{"compound": "amorphous ternary oxide containing indium and zinc in a mole ratio of 1 to 2", "system": "O atom (neighbours Zn at 1.97 Å (which has 4 O), Zn at 2.05 Å (4 O), Zn at 2.07 Å (5 O), In at 2.10 Å (6 O)), undefected host, quenched structure no. 5, broadening width 1 eV, energies corrected to reproduce the experimental peak in ZnO", "method": "LAK with a full core hole on r2SCAN geometries", "remark": "such values missed their lab check; a learned potential made the glass", "rising-edge energy at 0.25 Mb in the O K-edge absorption spectrum [eV]": 532.16, "E_centroid (O K-edge XAS, 528–548 eV) [eV]": 538.48, "O K-edge XANES peak energy (peak 1 of 3) [eV]": 534.0, "O K-edge absorption peak energy (2nd of 3 peaks) [eV]": 536.9, "energy of the 3rd of 3 absorption maxima at the oxygen K edge [eV]": 547.0}
{"compound": "As₂Se₃ in the amorphous state", "system": "one CO2 molecule, at the bottleneck in one periodic cell, closest contact 3.04 Å between O of the gas and Se of the glass, opening centred 1.62 Å from the nearest atom of the undisturbed structure", "method": "r2SCAN+rVV10", "remark": "not checked against measurements; a learned potential made the glass", "Ea for permeation (highest transition state on the easiest route through the glass vs. the free gas) [eV]": 0.36, "overall diffusion barrier along the optimal minimum-energy path (MEP) through the glass, referenced to the lowest-energy site [eV]": 0.77, "ZPE correction to the activation energy of permeation [eV]": 0.02}
{"compound": "zinc blende SiC", "system": "P_Si–B_C, 3C polytype, charge +1, spin 1/2, about Cs symmetry, nucleus: C with 4 Si at 1.89 Å, 6.16 Å from the atom with the most spin, mean of 2 alike", "method": "DD-PBE0 on HSE06 geometries", "remark": "probably depends on the cell's size", "isotropic ¹³C hyperfine coupling constant [MHz]": 2.96, "b(¹³C) (where A∥ = a + 2b) [MHz]": 2.38, "net spin within the atom's Voronoi cell [electrons]": 0.021}
{"compound": "gaseous Ti(NHtBu)(OMe)3⁻", "system": "doublet, anion of: (tert-butylamido)trimethoxotitanium", "method": "ωB97X-D3(BJ)", "lowest net spin population on one methoxy moiety from Hirshfeld partitioning": 0.01, "maximum spin population on one MeO ligand (Hirshfeld)": 0.04}
{"compound": "surface reaction RuCl₄* → RuCl₃* + Cl* on CsCl-type RuSi (110), Ru/Si-terminated, carrying 14.4 Si per nm² beforehand", "system": "supercell area of 0.97 nm²", "method": "rev-vdW-DF2", "remark": "this method missed its lab check on clean surfaces' barriers; no saddle was found on the path; further bonds break past the saddle; it binds differently on the clean surface", "E_max(covered) − E_max(clean) along the proposed path, each referenced to the gas [eV]": 2.92}
{"compound": "Sc/P co-doped orthorhombic Pbcn HfO₂ with 9.38% Sc and 9.38% P on the cation sites", "system": "zero external stress, random alloy modelled by one Hf₂₆Sc₃P₃O₆₄ SQS", "method": "PBEsol", "remark": "not checked against measurements", "energy relative to the polar orthorhombic Pca2_1 phase [meV per formula unit]": 43.9}
{"compound": "wurtzite InN", "space_group": "P63mc", "system": "La on In's site, neutral", "method": "r²SCAN", "La self-force constant along the softest principal axis [eV/Å²]": 11.9, "on-site force constant of La along the intermediate principal axis [eV/Å²]": 13.8, "largest eigenvalue of the on-site force-constant matrix of La [eV/Å²]": 13.8}
{"compound": "HCOO/Ir(211) with 1.6 EtCp nm⁻² preadsorbed", "system": "supercell area of 1.82 nm²", "method": "r2SCAN+rVV10//rev-vdW-DF2", "remark": "the same calculation in rev-vdW-DF2 missed its lab check on clean surfaces; the clean surface's cell may differ in width", "change in adsorbate binding energy from the clean surface (positive = weakened, negative = strengthened) [eV]": 0.02}
{"compound": "α-cristobalite SiO₂(101) slab terminated by 4.9 single Si–OH groups per nm² of surface", "system": "etch step (*CH2)SiF3 + HF(g) + H2O(g) → *CH3 + H2O(g) + SiF4(g) (HF breaking the last Si-C back bond, with H2O as the proton's relay), cell area 1.63 nm²", "method": "HSE06-D3(BJ)//r2SCAN+rVV10 with a ωB97M-V cluster correction", "remark": "r2SCAN+rVV10 missed its lab check on barriers", "activation energy from the adsorbed state [eV]": 1.90, "transition-state energy minus the sum of the isolated reactant energies [eV]": 0.57, "reverse activation energy relative to the adsorbed products [eV]": 2.25}
{"compound": "Ge₄SeS₃", "space_group": "P-1", "system": "Ruᵢ center, ordered alloy, chemical potentials referenced to the elemental phases", "method": "rev-vdW-DF2 with HSE06 band edges", "remark": "a lower state may be missing; not checked against measurements", "defect formation energy at mid-gap [eV]": 1.49, "most stable charge state with the Fermi level at midgap [e]": 0.00}
{"compound": "amorphous ternary oxide containing gallium and zinc in a mole ratio of 5 to 1", "system": "O atom (of a hydroxyl; neighbours Ga at 1.87 Å (which has 4 O), Ga at 1.91 Å (4 O); H at 1.009 Å; 1.01 Å from the defect) at interstitial H (charge +1; as a hydroxyl; nearest metals Ga at 2.4 Å, Ga at 2.5 Å, Ga at 2.5 Å, Zn at 3.0 Å and Ga at 3.1 Å), 1 eV broadening, energies calibrated against the measured ZnO peak", "method": "LAK with a full core hole on r2SCAN geometries", "remark": "such values missed their lab check; a learned potential made the glass", "rising-edge energy at 0.25 Mb in the O K-edge absorption spectrum [eV]": 534.56, "E_centroid (O K-edge XAS, 528–548 eV) [eV]": 539.72, "E_peak of the O K-edge absorption (single peak) [eV]": 540.2}
{"compound": "(N₂)_i in amorphous In–Ga–Zn–O (In:Ga:Zn = 10:1:1)", "method": "HISS", "remark": "a learned potential made the glass; not checked against measurements; a lower hop is often missed; one hop doesn't show how mobile it is", "standard deviation across sites next to voids of the minimum single-jump diffusion barrier of N₂ (q = 0) [eV]": 0.74}
{"compound": "amorphous In-Ga-Zn oxide (In:Ga:Zn = 2:1:2)", "system": "Ga atom (bonded to 4 O at 1.85 to 1.92 Å), defect-free, quenched sample 7", "method": "r²SCAN", "remark": "such values missed their lab check; a learned potential made the glass", "⁷¹Ga C_Q [MHz]": 9.0, "electric-field-gradient (EFG) asymmetry η": 0.56}
{"compound": "amorphous oxide with a metal composition of In:Ga:Zn = 1:1:4", "system": "O atom (bonded to 1 Ga and 3 Zn; 2.54 Å from the defect) at interstitial H (charge -1; as H on metal; nearest metals Zn at 1.6 Å, Zn at 1.8 Å, Zn at 2.7 Å, Zn at 3.0 Å and Ga at 3.1 Å)", "method": "r²SCAN", "remark": "such values missed their lab check; a learned potential made the glass; usually not the lowest form at this charge", "¹⁷O C_Q [MHz]": -2.75, "electric-field-gradient (EFG) asymmetry η": 0.47}
{"compound": "Ti-substituted wurtzite Zn₀.₆₇Mg₀.₃₃O (cation-site fraction 4.17%) with compensating cation vacancies (cation-site fraction 4.17%)", "system": "zero external stress, random alloy modelled by one Zn₂₈Mg₁₆Ti₂O₄₈ SQS", "method": "r2SCAN+rVV10", "remark": "not checked against measurements", "a [angstrom]": 3.279, "unit-cell dimension along the c axis [angstrom]": 4.974}
{"compound": "GaN", "system": "Mn_Ga–Mg_Ga, charge +1, spin 1, about Cs symmetry, nucleus: N with 1 Mn at 1.76 Å, 2 Ga at 2.02 Å and 1 Mg at 2.14 Å, 1.76 Å from the atom with the most spin", "method": "r2SCAN on HSE06 geometries", "remark": "the sign means little, as η is near 1", "quadrupolar coupling constant CQ for nitrogen-14 [MHz]": 1.28}
{"compound": "diamond(100)-(2×1), with one H on each dimer atom", "system": "etch step (*C)2(*CH)CH + HF(g) → (*C)(*CH)CHF + *CH (HF breaking the C-C back bond), 1.01 nm² cell", "method": "transition-state theory on rev-vdW-DF2//r2SCAN+rVV10", "remark": "r2SCAN+rVV10 missed its lab check on barriers", "log10 of the reaction rate per free site in s⁻¹ from the gas phase at 1 Torr and 25 °C": -68.0, "log10 of the reaction rate per free site in s⁻¹ from the gas phase at 1 Torr and 250 °C": -37.7, "log10 of the reaction rate per free site in s⁻¹ from the gas phase at 1 Torr and 600 °C": -21.4, "log₁₀ of the surface reaction rate constant k (s⁻¹) from the adsorbed state at 25 °C": -61.6}
{"compound": "the reactant complex of the gas-phase abstraction Rh(EtCp)(chd) + F → Rh(cyclo[CH2CHCHCHCHCH])(EtCp) + HF", "system": "doublet; chd: 1,3-cyclohexadiene", "method": "PBE0-D3(BJ)//ωB97X-D3(BJ)", "remark": "not checked against measurements", "298 K enthalpy referenced to the isolated reactants [kJ mol⁻¹]": -232.2}
{"compound": "extra La atom in densified amorphous SiO₂", "system": "EF = E_CBM − Eg/2", "method": "PBEsol on r2SCAN geometries", "remark": "not checked against measurements; the glass is a bond-switching model", "q of the most stable charge state [e]": 1}
{"compound": "Si_Hf defect near the orthorhombic Hf₀.₅Zr₀.₅O₂(100)/amorphous SiO₂ interface", "system": "6.3 Å inside o-Hf₀.₅Zr₀.₅O₂ from interface #1, site with 7 O neighbours", "method": "HSE06", "remark": "one site in one model; involves a charge at which the stack's own anions bond to each other; this method missed its lab check", "effective Hubbard correlation energy U of the defect at charge +1 [eV]": -0.29}
{"compound": "amorphous oxide with a metal composition of In:Ga:Zn = 2:3:1", "system": "O atom (bonded to 3 Ga at 1.85 to 2.00 Å), no defects, quench #6", "method": "r²SCAN", "remark": "such values missed their lab check; a learned potential made the glass", "¹⁷O C_Q [MHz]": 5.88, "electric-field-gradient (EFG) asymmetry η": 0.17}
{"compound": "reconstructed a-HfO₂ surface with F", "system": "recoil ejection of F from the surface, PKA: F with 2 F–Hf bonds to the surface, depth from topmost atom: 1.66 Å, direction: outward normal, cell: 1.19 nm², temperature: 0 K", "method": "r²SCAN", "remark": "not checked against measurements; a learned potential made the glass", "unrelaxed removal energy of neutral F (all atoms fixed) [eV]": 7.53}
{"compound": "Ga/Ru(0001) (single adatom)", "method": "PBEsol", "remark": "the same calculation in r2SCAN+rVV10 missed its lab check on metal adatoms", "energy change on adsorbing an isolated atom on the surface (negative if bound) [eV]": -3.949}
{"compound": "alpha-Al₂O₃", "system": "Zr_Al–Mg_Al, charge -1, spin 1/2, about C1 symmetry, nucleus: Al with 6 O at 1.80 to 2.00 Å, 3.27 Å from the atom with the most spin", "method": "PBEsol on HSE06 geometries", "quadrupole coupling constant CQ(²⁷Al) [MHz]": -4.24, "net spin within the atom's Voronoi cell [electrons]": 0.007}
{"compound": "CoSi", "space_group": "P2₁3", "system": "randomly placed interstitial C atoms, concentration of 6.2 per 100 lattice sites, magnetic moments initialized parallel, no lattice vibrations, isotropic average", "method": "PBEsol + Kubo-Greenwood", "remark": "not checked against measurements; unreliable and perhaps mostly an artifact, as the method gives even the perfect crystal a sizable resistivity; the host has few or slow carriers, so it may be off severalfold; the interstitials may not be on their most stable site; another site could change it twofold or more; a cell changed shape, which a film might not allow; not fully relaxed", "spin-up residual resistivity (spin parallel to the initial moments) [micro-ohm cm]": 740, "single-spin-channel residual resistivity ρ0 (spin antiparallel to the initial magnetisation) [micro-ohm cm]": 740}
{"compound": "zinc blende SiGe", "space_group": "F-43m", "system": "V_Ge–P_Ge, ordered alloy, total magnetic moment 0 μB for q = +1 and 1 μB for q = 0, metastable configuration for q = 0", "method": "HSE06", "remark": "the same atoms are lower as another defect; such energies were too low in their lab check", "Eem^vert (e⁻ capture, initial q = +1) [eV]": 0.76, "vertical defect-to-conduction-band transition energy, initial charge 0 [eV]": 1.08, "vertical optical ionization energy, hole to the valence band, initial charge state +1 [eV]": 0.33}
{"compound": "the reaction CO* → C* + O* on Si-terminated tetragonal WSi2(112) precovered with 9.6 CO per nm²", "system": "1.24 nm² cell", "method": "optB88-vdW//rev-vdW-DF2", "remark": "the same calculation in rev-vdW-DF2 missed its lab check on clean surfaces' barriers; the surface itself rearranges; an adsorbed state may be short-lived; the layer has a lower arrangement that the search missed; the search may have missed a lower arrangement of the layer; may include a further rebuilding of the surface; the layer is metastable", "activation energy from the adsorbed reactant [eV]": 0.87}
{"compound": "NHNH on the (100) surface of rhodium", "method": "rev-vdW-DF2", "remark": "this method missed its lab check on binding energies", "free energy of adsorption with harmonic vibrational contributions at 200 °C and 10 Pa [eV]": -1.77, "free energy of adsorption with harmonic vibrational contributions at 300 °C and 10 Pa [eV]": -1.49, "free energy of adsorption with harmonic vibrational contributions at 400 °C and 10 Pa [eV]": -1.22}
{"compound": "InAl₃As₄", "space_group": "P-43m", "system": "Ge_Al center, atomically ordered alloy", "method": "HSE06", "remark": "this method missed its lab check on levels", "ZPL for capture of a valence-band hole (initial charge state 0) [eV]": 1.69, "structural relaxation energy after a defect of charge 0 captures a hole [eV]": 0.22, "mean phonon energy Eph for capture of a hole by the 0 charge state [meV]": 28, "lower limit of the Huang-Rhys parameter for hole capture at q = 0": 7.8, "classical hole capture barrier from the configuration coordinate diagram (initial charge 0) [eV]": 2.48, "free-to-bound emission peak (radiative hole capture, initial q = 0) [eV]": 1.47}
{"compound": "gaseous Mo(allyl)2", "system": "name: bis(allyl)molybdenum", "method": "binary-encounter-Bethe (BEB) theory on G0W0 levels//ωB97X-D3(BJ)", "remark": "not checked against measurements; a ground state's spin is unsure", "electron-impact total ionization cross section (TICS) at 8 eV [Å²]": 0.519, "electron-impact total ionization cross section (TICS) at 10 eV [Å²]": 1.92, "electron-impact total ionization cross section (TICS) at 12 eV [Å²]": 3.72, "electron-impact total ionization cross section (TICS) at 15 eV [Å²]": 6.85, "electron-impact total ionization cross section (TICS) at 20 eV [Å²]": 12.1, "electron-impact total ionization cross section (TICS) at 30 eV [Å²]": 19.1}
{"compound": "HfO₂:La (Pca2₁, La on 12.5% of cation sites, 3.12% of O sites vacant for charge balance), dopants filling adjacent (010) cation planes in turn", "system": "Hf₂₈La₄O₆₂ supercell, cell shape and volume relaxed to zero stress", "method": "HSE06", "remark": "not checked against measurements", "VRH bulk modulus [GPa]": 183, "G_VRH [GPa]": 92}
{"compound": "cyclo[C(CH₃)(SiI)CHCHCHCH](ads) → cyclo[C(CH₃)(Si)CHCHCHCH](ads) + I(ads) on Si-terminated ZrSi₂(021), axes ordered c < a < b", "method": "harmonic transition-state theory on RPBE//rev-vdW-DF2", "log10 of the forward rate coefficient in s⁻¹ at 200 °C": 13.0, "log10 of the forward rate coefficient in s⁻¹ at 300 °C": 13.1, "log10 of the forward rate coefficient in s⁻¹ at 400 °C": 13.1, "log10 of the reverse reaction rate per site in s⁻¹ at unit coverages and 300 °C": 0.2}